surface reaction Ti(CH3)Cl3* → TiCl3* + CH3* over Si-terminated C54-phase TiSi2(111) pre-covered by 8.8 Si atoms per square nanometre, simulation cell of 1.36 nm² in the surface plane by rev-vdW-DF2 → Ti-C distance in the transition state (breaking bond) 2.27 Å, magnitude of the transition state's imaginary frequency (rigid slab) 62 cm-1, net Bader charge on the adsorbate in the transition state -0.33 e, zero-point correction to the forward barrier 0.02 eV